{"formula": "a bilayer of α-In2Se3 (fourfold side down) on α-In2Se3 (fourfold side up) in AcBbA AbBcA stacking", "case": "under a vertical pressure of 2 GPa, sites lettered from the bottom, anions in capitals", "xc": "HSE06-D3(BJ) on r2SCAN+rVV10 geometries", "remark": "not checked against measurements; a layer's own planes slip at some shifts, so it may keep its form only by symmetry; sensitive to the layer spacing, which this method didn't relax", "energy (enthalpy) relative to AcBbA BcCaB stacking [meV per unit cell]": 277.78}